formula & theory & minimum Ru-Ru bond length between adsorbate and surface [angstrom] & d_max(Ru-C) within the adsorbate [angstrom] & C-C bond length of the adsorbed species [angstrom] \\
\hline
RuCp adsorbed on Ru(10-11) & rev-vdW-DF2 & 2.48 & 2.29 & 1.43 \\